- KP3O8 (space group C2/m): r2SCAN meta-GGA directionally averaged hole effective mass (harmonic mean) 2.124 mₑ, median energy of optical excitations 14.21 eV
- alpha-AgGaO2 (space group R-3m): HSE06 hybrid DFT (remark: doubtful) directionally averaged hole effective mass (harmonic mean) 0.691 mₑ
- Sr2Cu2Cr2TeS5 (space group Pm): r2SCAN meta-GGA (remark: doubtful) directionally averaged hole effective mass (harmonic mean) 1.041 mₑ
- triclinic C3H3N7S3 (space group P-1): HSE12s (remark: doubtful) directionally averaged hole effective mass (harmonic mean) 6.978 mₑ
- monoclinic HgK2Se2 (space group C2/m): r2SCAN meta-GGA directionally averaged hole effective mass (harmonic mean) 1.195 mₑ
- monoclinic C6H12N2O4Sn (space group C2/c): rVV10 (remark: doubtful) directionally averaged hole effective mass (harmonic mean) 4.464 mₑ
- ZrGe4SiN8 (space group I-4): DFT (PBEsol) (remark: doubtful) directionally averaged hole effective mass (harmonic mean) 2.639 mₑ
- rhombohedral As2TeZn (space group R3m), +1% biaxial strain parallel to (0001), zero out-of-plane strain: v2-sregTM directionally averaged hole effective mass (harmonic mean) 0.260 mₑ
- CsK3S2 (space group P-4m2): DFT (PBEsol) directionally averaged hole effective mass (harmonic mean) 2.043 mₑ, VRH shear modulus G 7.22 GPa, VRH-averaged elastic modulus E 19.22 GPa, elastic stiffness constant C11 29.16 GPa, elastic stiffness constant C12 15.99 GPa
- orthorhombic ordered Cd0.5Zn0.5Se (space group Pmc2_1): r2SCAN meta-GGA directionally averaged hole effective mass (harmonic mean) 0.307 mₑ
- triclinic C17H15NO4 (space group P1), +2% biaxial strain parallel to (001), zero out-of-plane strain: rVV10 (remark: doubtful) directionally averaged hole effective mass (harmonic mean) 6.692 mₑ
- C5FeO5 (space group C2/c), at 4 GPa: HSE06+D3 (remark: doubtful) directionally averaged hole effective mass (harmonic mean) 4.931 mₑ